Computed values

r²SCAN predicts that Ti2Pt2InSb (I-42d) (+1.2% biaxial strain in the (001) plane) has a volume of 20.0 Å³/atom.